Formula & Space group & Case & Method & Remark & Result \\
\hline
monoclinic InGaZnO$_4$ (IGZO) & P2/m, no. 10 & V$_\text{Ga}$-W$_\text{In}$, Ga and Zn ordered in rows, charge +1, spin 1/2, on the In site with 6 O at a mean 2.19 Å, about C1 symmetry, nucleus: O with 2 Ga at 1.88 to 1.91 Å and 1 Zn at 2.00 Å, 2.59 Å from the atom with the most spin & r²SCAN on HSE06 geometries & not fully relaxed & ¹⁷O NQCC 4.70 MHz; Voronoi spin population of the atom 0.043 electrons \\
W at the coincidence interface of Rh(111) with O-terminated α-quartz SiO2(0001) & - & one solute atom per 0.81 nm², matched at 13:4 surface cells, rotated by 13.9°, SiO2 strained by -1.5% and -1.5% & r2SCAN & not checked against measurements; an idealized interface, with no sites tried inside the SiO2; the host has moments that may be an artifact; the fracture surfaces are metastable; the bare oxygen-rich face may have a lower form & free-surface segregation energy of a solute from a substitutional site in bulk Rh to the Rh fracture surface (negative if bound) -0.09 eV \\